Within r2SCAN+rVV10, Ru (0001) bonded to TiO2-terminated BaTiO3 (001) (cubic perovskite structure) is found to have a vertical distance across the interface of 2.02 Å. Within r2SCAN+rVV10, Ni (111) bonded to ZrSiO4 (101) (zircon structure) is found to have a vertical distance across the interface of 2.08 Å. Within r2SCAN+rVV10, CuAu(101) on ReO3(110) (rhenium trioxide structure) is found to have a vertical distance across the interface of 1.97 Å. Be(0001) on LaAlO3(10−14) (rhombohedral perovskite structure) was studied in r2SCAN+rVV10, where its vertical distance across the interface equals 2.11 Å. Within r2SCAN+rVV10, NiAl(110) on TiO2-ended BaTiO3(001) (cubic perovskite structure) is found to have a vertical distance across the interface of 2.02 Å. Pt (111) bonded to HfO2 (110) (polar orthorhombic hafnia structure) was studied in r2SCAN+rVV10, where its vertical distance across the interface equals 2.12 Å. Within r2SCAN+rVV10, Ag(001) on CdF2(111) (fluorite structure) is found to have a vertical distance across the interface of 2.24 Å. Ag (111) bonded to LiTaO3 (10−10) (lithium niobate structure) was studied in r2SCAN+rVV10, where its vertical distance across the interface equals 2.08 Å. TiN (001) bonded to Sc2O3 (110) (bixbyite structure) was studied in r2SCAN+rVV10, where its vertical distance across the interface equals 1.97 Å. Within r2SCAN+rVV10, Nb (110) bonded to LiGaO2 (010) (β-NaFeO2 structure) is found to have a vertical distance across the interface of 1.84 Å. TiAl(101) on TiO2-ended SrTiO3(001) (cubic perovskite structure) was studied in r2SCAN+rVV10, where its vertical distance across the interface equals 1.40 Å. In (101) bonded to C (111) (diamond structure) was studied in r2SCAN+rVV10, where its vertical distance across the interface equals 2.75 Å. Within r2SCAN+rVV10, Ni (001) bonded to SrF2 (111) (fluorite structure) is found to have a vertical distance across the interface of 2.17 Å. Within r2SCAN+rVV10, Pd(001) on MgF2(100) (rutile structure) is found to have a vertical distance across the interface of 2.36 Å. Within r2SCAN+rVV10, Pt3Sn (111) bonded to Al2O3 (100) (β-gallia structure) is found to have a vertical distance across the interface of 2.89 Å. Within r2SCAN+rVV10, Pb (001) bonded to Li-terminated LiAlO2 (101) (γ-LiAlO2 structure) is found to have a vertical distance across the interface of 2.13 Å. Within r2SCAN+rVV10, Nb (110) bonded to LiTaO3 (10−10) (lithium niobate structure) is found to have a vertical distance across the interface of 1.43 Å. Pd (111) bonded to YTaO4 (010) (M′-fergusonite structure) was studied in r2SCAN+rVV10, where its vertical distance across the interface equals 2.19 Å. Within r2SCAN+rVV10, Ag (111) bonded to MoO3 (100) (molybdite structure) is found to have a vertical distance across the interface of 2.11 Å. Within r2SCAN+rVV10, Cu (111) bonded to Al2O3 (0001) (corundum structure) is found to have a vertical distance across the interface of 2.07 Å. Within r2SCAN+rVV10, Ir (001) bonded to Sb2O3 (100) (valentinite structure) is found to have a vertical distance across the interface of 2.03 Å. Within r2SCAN+rVV10, Au (001) bonded to YVO4 (100) (zircon structure) is found to have a vertical distance across the interface of 2.14 Å. Within r2SCAN+rVV10, RuAl(110) on SrHfO3(001) (orthorhombic perovskite structure) is found to have a vertical distance across the interface of 1.82 Å. Co (0001) bonded to HfO2 (101) (tetragonal zirconia structure) was studied in r2SCAN+rVV10, where its vertical distance across the interface equals 1.61 Å. CuPd (110) bonded to Ta2C (01−11) (anti-CdI2 structure) was studied in r2SCAN+rVV10, where its vertical distance across the interface equals 2.12 Å. Within r2SCAN+rVV10, Re (0001) bonded to Y2SiO5 (−111) (X2 oxyorthosilicate structure) is found to have a vertical distance across the interface of 2.26 Å. Ag (001) bonded to BaO-terminated BaSnO3 (001) (cubic perovskite structure) was studied in r2SCAN+rVV10, where its vertical distance across the interface equals 2.71 Å. CuPd (110) bonded to LaScO3 (010) (orthorhombic perovskite structure) was studied in r2SCAN+rVV10, where its vertical distance across the interface equals 1.89 Å. Within r2SCAN+rVV10, Au (111) bonded to MgTiO3 (10−14) (ilmenite structure) is found to have a vertical distance across the interface of 2.05 Å. Within r2SCAN+rVV10, NiAl (110) bonded to C (0001) (graphite structure) is found to have a vertical distance across the interface of 3.71 Å. Within r2SCAN+rVV10, Pd (111) bonded to Sn-terminated SrSnO3 (010) (orthorhombic perovskite structure) is found to have a vertical distance across the interface of 2.04 Å. Ca(111) on LaScO3(100) (orthorhombic perovskite structure) was studied in r2SCAN+rVV10, where its vertical distance across the interface equals 1.66 Å.